Computed values

r2SCAN predicts that trigonal Y$_{2}$NiPt$_{3}$In$_{2}$ in P3m1 has a C11 of 183 GPa, a C12 of 121 GPa, a C13 of 91.7 GPa, a C33 of 167 GPa, a C44 of 46.7 GPa and a C14 of 5.2 GPa.

r2SCAN gives orthorhombic CaY$_{2}$Au$_{3}$In$_{3}$ in Amm2 a C44 of 45.4 GPa, a C55 of 56.9 GPa and a C66 of 52.2 GPa.

r2SCAN gives orthorhombic La$_{5}$Pt$_{4}$Au in Immm a C44 of 17.8 GPa, a C55 of 45.2 GPa and a C66 of 20.9 GPa.

r2SCAN+rVV10 predicts that triclinic C$_{18}$H$_{54}$B$_{2}$P$_{2}$Si$_{4}$ in P-1 has a C45 of -2.1 GPa, a C46 of 1.3 GPa and a C56 of -1.4 GPa.